First-principles data

Task: estimate the r²SCAN result for tetragonal AgAu (#129).
Answer: atomic volume 17.4 A^3/atom

Task: estimate the r2SCAN+rVV10 result for tetragonal W2GeP (#99).
Answer: atomic volume 14.4 A^3/atom

Task: estimate the mBEEF result for hexagonal YFrTe2 (#194).
Answer: atomic volume 41.5 A^3/atom

Q: What does r²SCAN give for cubic BiAgLiNa (#216)?
A: The atomic volume is 21.4 A^3/atom.